Simulation summary

Formula; System; Method; Remark; Adsorption energy, defined as E(adsorbate/surface) − E(surface) − E(free adsorbate) [eV]; E_ad referenced to 0.5 N2 [eV]
atomic N adsorbed on bare tetragonal W2N(001), of the β-Mo2N type; coverage 0.68 per nm²; vdW-DF2; "the same calculation in r2SCAN+rVV10 missed its lab check; the clean slab has a lower form in this method; the surface is metastable, as it has a lower form"; -5.81; -0.69